Computed values

We ran MACE-MPA-0 (machine-learned potential) on Ti₇Sn₄ [R-3m] and found that its formation energy is -0.3 eV atom⁻¹.